Computed values

r2SCAN meta-GGA predicts that C on O's site in monoclinic HfO2 [P21/c] (on the O site with 4 Hf neighbours at a mean 2.20 Å, net spin 1 μB at charge -1 and 0 μB at charge -2) (remark: one charge is never the lowest (negative U); the host also self-traps holes; from an extrapolated curve; such barriers missed their lab check, and real ones can be far lower) has a classical thermal barrier for hole capture from the 1D configuration-coordinate model, starting charge state -2 of 0.61 eV.